Calculated properties

r2SCAN predicts that C on O's site next to C on Si's site in alpha-quartz SiO2 [P3221] (charge +1, C1 symmetry, local vibrational mode: the highest of 3) (remark: its lab check passed, but had no case like this) has a Δω_harm (¹²C→¹³C at both defect C atoms) of -37.0 cm-1.

PBE0-D3(BJ) predicts that the gas-phase reaction SnH3(OMe) → SnH2(OMe) + H has a reactant Sn-H distance to the leaving group of 1.711 Å, a sum of Wiberg-Mayer bond orders to the leaving ligand of 0.92, a relaxed force constant of the breaking bond of 218 N/m, a net Bader charge on the leaving group in the reactant of -0.35 e and a vertical bond dissociation energy, electronic energy only of 315 kJ/mol.

r²SCAN+rVV10 predicts that a C atom (bonded to 2 H and 2 C; one of 2 alike) of intact adsorbed BuOH on O(2×2)/Ru(0001) surface with hcp-site O at 1/4 ML coverage (coverage 0.99 per nm²) has a shortest C-H bond distance of 1.09 Å, a distance from C to its farthest bonded H neighbor of 1.10 Å, a carbon–carbon bond length of 1.52 Å and a z − z(top heavy atom of the adsorbate-free surface) of 2.9 Å.

RPBE + harmonic transition-state theory on rescaled rev-vdW-DF2 geometries and vibrations gives inward diffusion of O at the Rh(111) surface (1.8 O atoms/nm², from its most stable site on the surface to that up to 2.15 Å deep) a rate constant at 200 °C expressed as log₁₀(k/s⁻¹) of -23.1, a rate constant at 300 °C expressed as log₁₀(k/s⁻¹) of -16.8 and a rate constant at 400 °C expressed as log₁₀(k/s⁻¹) of -12.4.

binary-encounter-Bethe (BEB) theory on Hartree-Fock orbitals with an ωB97M-V threshold gives gaseous TiCl3 (name: titanium trichloride) (remark: not checked against measurements; Hartree-Fock's electronic state may differ from DFT's) a σ_ion (total, electron impact, 10 eV) of 0.0982 Å², a σ_ion (total, electron impact, 12 eV) of 0.467 Å², a σ_ion (total, electron impact, 15 eV) of 1.70 Å², a σ_ion (total, electron impact, 20 eV) of 4.93 Å², a σ_ion (total, electron impact, 30 eV) of 8.87 Å² and a σ_ion (total, electron impact, 50 eV) of 11.9 Å².

RPBE//rev-vdW-DF2 predicts that SiHOC(CH3)(CHC(CH3)(O)) adsorbed at the Ni/Si-terminated (111) face of NiSi (remark: the same calculation in rev-vdW-DF2 missed its lab check) has a formation energy relative to CH4(g), H2O(g), SiH4(g) and H2(g) of 5.28 eV.

r²SCAN ΔSCF on r²SCAN+rVV10 geometries predicts that an N atom (bonded to 2 C, and to Al of the surface) of intact adsorbed pyridine on bare NiAl(110) (coverage 1.08 per nm²) (remark: its lab check passed, but had no case like this) has a N 1s core-level binding energy relative to EF (calibrated against one experimental peak) of 399.37 eV.

r2SCAN gives Zr3Cu4Si2 [P-62m] (r2SCAN structure) an a-axis ρ₀λ figure of merit in the constant-mean-free-path approximation of 32.0 ×10⁻¹⁶ Ω m², a ρλ along the c axis at constant λ of 29.4 ×10⁻¹⁶ Ω m² and a resistivity times electron mean free path (same λ for all states, from the directional mean of the conductivity) of 31.1 ×10⁻¹⁶ Ω m².